crystal; symmetry; system; theory; result
Zr3TeSe2; R32; -; HSE06; E_f -1.37 eV/atom
InAlPSb; Pmm2, no. 25; at 1 GPa; r2SCAN; "lowest ω_opt(Γ) (< 0 if imaginary) 68.11 cm⁻¹; directionally averaged lattice thermal conductivity κL at 300 K 23.44 W/(m K); mean κ_lat of the monoisotopic crystal at T = 300 K 23.67 W/(m K)"
Rb2NaAgTiSe4; C222, no. 21; at 4 GPa; r2SCAN; "d_max from Se to its first coordination shell 2.690 Å; ΔV/V -14.02 %"
Ga5BN6; P3m1, no. 156; -; PBEsol; "stiffness matrix element C13 98.96 GPa; stiffness matrix element C33 463.8 GPa; stiffness matrix element C44 90.10 GPa; νH 0.402"